| Crystal | System | Method | Remark | Infrared intensity (per cell, field normal to the surface) [km/mol] |
|---|---|---|---|---|
| (101) surface of α-cristobalite SiO2 with 4.9 Q³ silanols/nm² | band of the Si-O stretch of OH bonded to Hf and Si (one mode per cell) at the reacting site before the step O-HfCl3* + iPrOH → O-HfCl2(OiPr)* + HCl (earlier: HfCl4 binds at O-H and loses Cl as HCl), lateral cell size 1.6 nm² | rev-vdW-DF2 | not checked against measurements; less sure, as it couples to atoms that were held | 40 |